DFT results

Ca6Sn2O [No. 225] was studied in r²SCAN, where its electron effective mass m* equals 0.17 m_0.

Within r²SCAN, Rb3CaV2O8 [No. 12] is found to have an electron effective mass m* of 27.00 m_0.

Na2Mg2NiH6 [No. 62] was studied in r²SCAN, where its electron effective mass m* equals 0.61 m_0.

Within r²SCAN, CaMg2AsN [P4/mmm] is found to have an electron effective mass m* of 0.09 m_0.

C17H12N2O [No. 2] was studied in r²SCAN+rVV10, where its electron effective mass m* equals 11.00 m_0.

KNaMgCl4 [No. 11] was studied in r²SCAN+rVV10, where its electron effective mass m* equals 0.44 m_0.

Zn2FeWO6 [No. 14] was studied in r²SCAN+U, where its electron effective mass m* equals 1.70 m_0.

Within r²SCAN+rVV10, Ra2Po3 [No. 2] is found to have an electron effective mass m* of 0.17 m_0.